cobalt (#194), [1-210] step (for a miscut toward (10-10)) on the (10-11) surface, (40-43) vicinal slab, no reconstruction, step height 1 layer, terrace width 17.0 Å, short first interlayer spacing on the terrace, lowest-energy step-edge termination (PBEsol), minimum coordination number 8 at Co by RPBE on rescaled PBEsol geometries (remark: the same calculation in r2SCAN+rVV10 missed its lab check; depends on the convention for the terraces' area, here their perpendicular projection) -> formation energy per step-edge period 67 meV, E_step per unit length 26.5 meV/Å
W (Im-3m), step along [0-11] (that of faces tilted towards (100)) on the (211) surface, unreconstructed, one layer high, from the vicinal (411) surface with terraces 4.6 Å wide by RPBE on rescaled PBEsol geometries (remark: the same calculation in r2SCAN+rVV10 missed its lab check; depends on the convention for the terraces' area, here their perpendicular projection) -> formation energy per step-edge period 550 meV, E_step per unit length 121.6 meV/Å